First-principles data

| formula | case | theory | result |
|---|---|---|---|
| AlCl2I adsorbed on the Al/Cu-terminated (101) surface of θ-CuAl2 | - | rev-vdW-DF2 | shortest bond from adsorbate Al to surface Cu 2.35 Å; shortest bond from adsorbate Al to surface Al 3.09 Å; shortest bond from adsorbate Cl to surface Al 2.35 Å; shortest bond from adsorbate I to surface Al 3.02 Å; longest Al-Cl bond length within the adsorbate 2.38 Å; Al-I bond length within the adsorbate 2.67 Å |
| Al(dmap) adsorbed on Al/Cu-terminated η2-CuAl(001) (axes b < c < a) | dmap: 1-dimethylamino-2-propoxide | rev-vdW-DF2 | shortest bond from adsorbate Al to surface Cu 2.49 Å; shortest bond from adsorbate Al to surface Al 2.56 Å; shortest bond from adsorbate O to surface Al 1.90 Å; longest C-C bond length within the adsorbate 1.53 Å; Al-O bond length within the adsorbate 1.87 Å; C-O bond length within the adsorbate 1.44 Å |